| Compound | Theory | Remark | log10 of the desorption rate constant in s⁻¹ at 200 °C | log10 of the desorption rate constant in s⁻¹ at 300 °C | log10 of the desorption rate constant in s⁻¹ at 400 °C |
|---|---|---|---|---|---|
| cyclo[CH2CH2CH2CHCH] adsorbed on Sc/Si-terminated ScSi(010) (axes c < a < b) | detailed balance with unit sticking on r2SCAN+rVV10//rev-vdW-DF2 | the same calculation in rev-vdW-DF2 missed its lab check on binding energies; the program warned about an electronic state | 7.3 | 9.0 | 10.2 |